With DFT-r2SCAN, we obtain for Sn6AgPd (space group R-3) a density of states within about 0.2 eV of the Fermi level of 0.414 states/eV per atom.
With DFT-PBEsol, we obtain for PbPd7Sb2 (space group Fmmm) (remark: doubtful: it relaxed to a cell whose proportions differ from the given one's by over 8%) a density of states within about 0.2 eV of the Fermi level of 0.283 states/eV per atom.
With DFT-PBEsol, we obtain for PtNiGe2 (space group P2_1/m) a density of states within about 0.2 eV of the Fermi level of 0.233 states/eV per atom.
With PBEsol+SOC, we obtain for Al2U (space group Fd-3m) (+1% [001] uniaxial strain) a density of states within about 0.2 eV of the Fermi level of 1.839 states/eV per atom, a largest spin moment on one atom of 1.744 μB and a largest orbital moment on one atom, in size of 1.596 μB.
With WC, we obtain for MgCo2 (space group Fd-3m) a density of states within about 0.2 eV of the Fermi level of 1.233 states/eV per atom, a spin polarisation near the Fermi level of -64.62 % and a largest spin moment on one atom of 1.493 μB.
Calculations on ZnAgZr (space group P-62m) (shear strain of +3.6% between the [0001] and [1-100] directions) with BEEF-vdW yield a density of states within about 0.2 eV of the Fermi level of 0.851 states/eV per atom, an energy relative to the unstrained cell of 2.618 meV/atom and a shear stress of 1.308 GPa.
Calculations on YInTe2 (space group Cccm) with DFT-PBEsol yield a density of states within about 0.2 eV of the Fermi level of 0.457 states/eV per atom.
With DFT (LDA), we obtain for HfSe3 (space group Cmcm) a density of states within about 0.2 eV of the Fermi level of 0.263 states/eV per atom.
Calculations on Ga2Co5Fe (space group I4/mmm) with LDA (VWN) yield a density of states within about 0.2 eV of the Fermi level of 0.977 states/eV per atom, a spin polarisation near the Fermi level of -58.04 % and a largest spin moment on one atom of 2.648 μB.
Calculations on W2Ta3CN4 (space group P3m1) with BEEF-vdW yield a density of states within about 0.2 eV of the Fermi level of 0.244 states/eV per atom.
With DFT-PBEsol, we obtain for Fe2NbV3 (space group P4/mmm) a density of states within about 0.2 eV of the Fermi level of 1.291 states/eV per atom, a spin polarisation near the Fermi level of 33.34 % and a largest spin moment on one atom of 0.923 μB.
With LAK, we obtain for V2TaGe2 (space group P4/mbm) a density of states within about 0.2 eV of the Fermi level of 0.729 states/eV per atom.
Calculations on RhCrNb2 (space group P4/mmm) with LDA (VWN) yield a density of states within about 0.2 eV of the Fermi level of 0.782 states/eV per atom and a mean Fermi velocity of 3.600 10⁵ m/s.
With revTPSS, we obtain for Y3Ir2AgIn3 (space group P-62m) (at 8 GPa) a density of states within about 0.2 eV of the Fermi level of 0.602 states/eV per atom.
Calculations on Pd3Co2In2 (space group C2/m) (-3% biaxial strain in the (100) plane) with PBEsol+SOC (remark: doubtful: the average over energy may be far from the value at the Fermi level itself, and can even change the other way) yield a density of states within about 0.2 eV of the Fermi level of 0.838 states/eV per atom.
Calculations on InRu4Lu5 (space group P4/mmm) with DFT-HSE06 yield a density of states within about 0.2 eV of the Fermi level of 0.436 states/eV per atom, a shear modulus (Hill average) of 56.72 GPa, a Young's modulus (Hill average) of 144.2 GPa, an elastic constant C11 of 217.6 GPa, an elastic constant C12 of 58.35 GPa and an elastic constant C13 of 65.94 GPa.